1. marcasite-type RuP$_{2}$, at T = 600 K: r²SCAN a-axis phonon thermal conductivity κ$_{ph}$ 19 W m-1 K-1, κ$_{L}$,b 19 W m-1 K-1, c-axis lattice thermal conductivity 20 W m-1 K-1
2. Cs$_{2}$S$_{2}$O$_{8}$ (P2$_{1}$/c): r²SCAN (remark: without LO-TO splitting) highest Γ-point phonon frequency 1311 cm^-1
3. RbScS$_{2}$ (R$\bar{3}$m): r²SCAN static k value 13.1
4. wurtzite ZnO (P63mc): r2SCAN+SOC (remark: The undoped crystal's own electrons and holes change the coefficient by 10 μV/K or more up to 10¹⁸ per cm³ at 900 K, and the second set's often at heavier doping and lower temperature too. Those values hang on the gap, and on giving electrons and holes the same relaxation time. r2SCAN usually makes a gap too narrow. HSE06 gives these bands a gap of 2.52 eV) number density of carriers of each sign without doping at 900 K 3.5e+16 cm⁻³
5. ScOF (P21/c), at 600 K: r²SCAN κ$_{L}$ along a in a single 100 nm grain 3.1 W m-1 K-1, lattice thermal conductivity along the b axis within a single 100 nm grain 2.9 W m-1 K-1, lattice contribution to the thermal conductivity along c within one grain of size 100 nm 3.5 W m-1 K-1
6. Mn6OF11 (C2), at 300 K: r2SCAN+U a-axis phonon thermal conductivity κ$_{ph}$ 3.4 W m-1 K-1, κ$_{L}$,b 3.4 W m-1 K-1, c-axis lattice thermal conductivity 2.9 W m-1 K-1
7. alpha-Ga2O3 (R-3c): r²SCAN % change in a per 1% change in cell volume 0.30, percentage lattice strain Δc/c at 1% volume dilatation 0.40
8. Sm$_{2}$MnTiO$_{6}$ (P2$_{1}$/c), at T = 600 K: r2SCAN+U phonon frequency at 50% of cumulative κ$_{lat}$ (grain size 100 nm) 61 cm^-1, phonon frequency at 90% of cumulative κ$_{lat}$ (grain size 100 nm) 239 cm^-1
9. Al$_{5}$P$_{3}$S$_{3}$ (Pmm2), valence-band holes: r2SCAN+SOC thermoelectric power at 900 K and a carrier density of 1e+18 cm⁻³ 710 μV K⁻¹, thermoelectric power at 900 K and a carrier density of 1e+19 cm⁻³ 512 μV K⁻¹, thermoelectric power at 900 K and a carrier density of 1e+20 cm⁻³ 312 μV K⁻¹, thermoelectric power at 900 K and a carrier density of 1e+21 cm⁻³ 107 μV K⁻¹
10. CaCd$_{2}$Sb$_{2}$ (P$\bar{3}$m1): r2SCAN+SOC (remark: The undoped crystal's own electrons and holes change the coefficient by 10 μV/K or more up to 10¹⁸ per cm³ at 600 K and up to 10¹⁹ at 900 K, and the second set's often at heavier doping and lower temperature too. Those values, of which some even have their sign reversed, hang on the gap, and on giving electrons and holes the same relaxation time. r2SCAN usually makes a gap too narrow. HSE06 gives these bands a gap of 0.56 eV) intrinsic S at T = 300 K (DOS scattering model) 194 μV K⁻¹, intrinsic S at T = 600 K (DOS scattering model) 61 μV K⁻¹, intrinsic S at T = 900 K (DOS scattering model) 28 μV K⁻¹
11. DyVO4 (I41/a), at 300 K: r²SCAN phonon thermal conductivity (κ$_{ph}$) 6.7 W m-1 K-1, lattice thermal conductivity without isotope scattering 6.7 W m-1 K-1, lattice thermal conductivity at a grain size of 100 nm 4.5 W m-1 K-1, lattice thermal diffusivity (D$_{lat}$) 2.6 mm²/s, volumetric heat capacity at constant volume 2.62 MJ/(m³ K), heat-capacity-weighted phonon–phonon linewidth in per cent of frequency 1.7
12. ZnBe2Te3 (Cc): r²SCAN static k value 9.1
13. Ag2ZnGeS4 (Pmn21): r2SCAN+SOC (remark: The undoped crystal's own electrons and holes change the coefficient by 10 μV/K or more up to 10¹⁸ per cm³ at 900 K, and the second set's often at heavier doping and lower temperature too. Those values hang on the gap, and on giving electrons and holes the same relaxation time. r2SCAN usually makes a gap too narrow. HSE06 gives these bands a gap of 1.89 eV) Seebeck coefficient S$_{a}$ of the undoped material at 900 K -305 μV K⁻¹, intrinsic Seebeck coefficient along the b axis at 900 K -614 μV K⁻¹, intrinsic S$_{cc}$(900 K) -605 μV K⁻¹
14. calcite CaCO$_{3}$ (R$\bar{3}$c), valence-band holes: r2SCAN+SOC thermoelectric power at 900 K and a carrier density of 1e+18 cm⁻³ 860 μV K⁻¹, thermoelectric power at 900 K and a carrier density of 1e+19 cm⁻³ 662 μV K⁻¹, thermoelectric power at 900 K and a carrier density of 1e+20 cm⁻³ 463 μV K⁻¹, thermoelectric power at 900 K and a carrier density of 1e+21 cm⁻³ 264 μV K⁻¹
15. Al$_{7}$Te$_{10}$ (R32): r2SCAN+rVV10 ΔE$_{hull}$ 0.0 meV atom⁻¹, atomisation energy per atom 3.54 eV/atom, ρ 4.45 g/cm3, formation enthalpy with spin-orbit coupling -0.510 eV/atom
16. ZnS (P3m1), electrons: r2SCAN+SOC thermoelectric power at 900 K and a carrier density of 1e+18 cm⁻³ -432 μV K⁻¹, thermoelectric power at 900 K and a carrier density of 1e+19 cm⁻³ -240 μV K⁻¹, thermoelectric power at 900 K and a carrier density of 1e+20 cm⁻³ -87 μV K⁻¹
17. MgB12C2 (Imma): r²SCAN phonon free energy at 50 K 133 meV atom⁻¹, phonon free energy at 100 K 133 meV atom⁻¹, phonon free energy at 200 K 131 meV atom⁻¹, phonon free energy at 298 K 127 meV atom⁻¹, phonon free energy at 600 K 91 meV atom⁻¹, phonon free energy at 1000 K -1 meV atom⁻¹
18. WMo$_{3}$Te$_{4}$S$_{4}$ (P$\bar{6}$m2), at T = 300 K: r2SCAN+rVV10 cubic anharmonic force as a percentage of the harmonic force at classical thermal displacements 13, Γ$_{4ph}$ as a percentage of Γ$_{total}$ for heat-carrying phonons 4, wave-like tunneling share of κ$_{L}$ in percent 0.00
19. GaCrSe3 (Pnma), at 600 K: r²SCAN median phonon group velocity (heat-carrying modes, minimum-κ direction) 1.5 km s⁻¹, median lifetime of heat-carrying phonons along the direction of lowest thermal conductivity 46 ps
20. SrAl$_{2}$(PO$_{4}$)$_{2}$F$_{2}$ (P2$_{1}$2$_{1}$2$_{1}$): r²SCAN Frohlich constant for electrons 3.61, electron polaron binding energy E$_{p}$ 217 meV, m*$_{pol}$ (electron) 1.4 mₑ, dimensionless Fröhlich hole–phonon coupling constant 12.8, mean longitudinal optical phonon energy 57 meV
21. LiFeAs$_{2}$O$_{7}$ (C2): r2SCAN+U average frequency weighted by the Li partial VDOS 277 cm^-1, average frequency weighted by the Fe partial VDOS 253 cm^-1, average frequency weighted by the As partial VDOS 327 cm^-1, average frequency weighted by the O partial VDOS 464 cm^-1
22. Y2Si2O7 (Pnma), holes: r2SCAN+SOC (S²σ/τ)_max at T = 300 K 8.4 ×10¹⁰ W/(m K² s), (S²σ/τ)_max at T = 600 K 12 ×10¹⁰ W/(m K² s), (S²σ/τ)_max at T = 900 K 12 ×10¹⁰ W/(m K² s)
23. Mg$_{2}$Ge$_{2}$As$_{3}$P (C2), at T = 600 K: r²SCAN phonon thermal conductivity (κ$_{ph}$) 6.5 W m-1 K-1, lattice thermal conductivity without isotope scattering 6.5 W m-1 K-1, lattice thermal conductivity at a grain size of 100 nm 3.6 W m-1 K-1, lattice thermal diffusivity (D$_{lat}$) 3.8 mm²/s, volumetric heat capacity at constant volume 1.69 MJ/(m³ K), heat-capacity-weighted phonon–phonon linewidth in per cent of frequency 1.9
24. Ba$_{2}$BiRuO$_{6}$ (Fm$\bar{3}$m): r²SCAN (remark: has imaginary modes; without LO-TO splitting) highest Γ-point phonon frequency 706 cm^-1
25. CdS (R3m), at T = 300 K: r2SCAN+rVV10 ω at 50% κ$_{ph}$ accumulation 35 cm^-1, ω at 90% κ$_{ph}$ accumulation 72 cm^-1
26. CsLaZnTe$_{3}$ (Cmcm): r2SCAN+SOC relaxation-time-normalized electrical conductivity of the undoped crystal at 900 K 0.00011 ×10¹⁸ per Ω m s
27. Zn2MnAl3S8 (R-3m), at 300 K: r²SCAN median free path of the heat carriers 78 nm, median v$_{g}$ of heat-carrying phonons 3.8 km s⁻¹, median phonon lifetime (heat-carrying modes) 20 ps
28. TiAl2 (Cmmm), at 300 K: r²SCAN (remark: metallic, and in good metals electrons carry most of the heat; the lattice part leaves out scattering by electrons, so may be too high) electronic part of the thermal conductivity at 300 K derived from the electrical resistivity via the W–F law 45 W m-1 K-1, a-axis phonon thermal conductivity κ$_{ph}$ 28 W m-1 K-1, κ$_{L}$,b 23 W m-1 K-1, c-axis lattice thermal conductivity 28 W m-1 K-1
29. LiZnAsO$_{4}$·H$_{2}$O (Pna2$_{1}$): r²SCAN RMS atomic displacement (Li, a axis, 298 K) 0.136 angstrom, Li rms displacement from equilibrium along b, ⟨u_b²⟩^(1/2), at 298 K 0.127 angstrom, √⟨u_c²⟩ of Li at 298 K 0.117 angstrom, RMS atomic displacement (Zn, a axis, 298 K) 0.110 angstrom, Zn rms displacement from equilibrium along b, ⟨u_b²⟩^(1/2), at 298 K 0.107 angstrom, √⟨u_c²⟩ of Zn at 298 K 0.103 angstrom
30. SrAu$_{2}$SiS$_{4}$ (I222): r2SCAN+rVV10 (remark: has imaginary modes; without LO-TO splitting) highest Γ-point phonon frequency 506 cm^-1
31. MgGeF$_{6}$ (R$\bar{3}$), at T = 600 K: r²SCAN a-axis phonon thermal conductivity κ$_{ph}$ 3.4 W m-1 K-1, κ$_{L}$,b 3.4 W m-1 K-1, c-axis lattice thermal conductivity 4.4 W m-1 K-1
32. Al$_{4}$Sb$_{2}$O$_{9}$ (Pbam): r²SCAN computed smallest valence-to-conduction band separation at the same k-point 3.46 eV, computed E$_{g}$^SOC 3.39 eV